Computed values

When an O atom (neighbours Zn at 1.83 Å (which has 3 O), Ga at 1.84 Å (4 O), In at 2.15 Å (6 O); 3.07 Å from the defect) at an O vacancy (charge +2; the missing O was bonded to 1 Ga and 3 Zn; nearest metals Ga at 2.3 Å, Zn at 2.6 Å, Zn at 3.1 Å, Zn at 3.5 Å and Ga at 3.6 Å) in low-density amorphous InGaZnO<sub>4</sub> (5.53 g/cm³) is calculated with r2SCAN meta-GGA (remark: not checked against measurements; a learned potential made the glass; without the cell's charged background, about 0.2 eV higher per unit of positive charge; with the core hole its sign may differ), the O 1s XPS binding energy shift (initial-state approximation) referenced to the mean of all O sites in the defect-free film is -0.15 eV and the initial-state ΔBE(O 1s) vs. the same atom without the defect is -0.91 eV.